Simulation summary

At the HSE level, BaSn2Te4Tl2 (space group #12) (remark: without LO-TO splitting) shows an ω_max(Γ) of 151 cm⁻¹.